the surface reaction AlCl2I* → AlCl2* + I* over θ-CuAl2(101) (Al/Cu termination) was studied in optB88-vdW//rev-vdW-DF2 (remark: the same calculation in rev-vdW-DF2 missed its lab check), where its activation barrier from the adsorbed reactant equals 0.12 eV and its energy of the transition state relative to the gas-phase reactant equals -1.60 eV.
Within rev-vdW-DF2, the reaction CHCHCCHCHCHCCH* → CHCCHCHCHCCH* + CH* on Rh(100) (remark: this method missed its lab check) is found to have an activation barrier from the adsorbed reactant of 1.14 eV.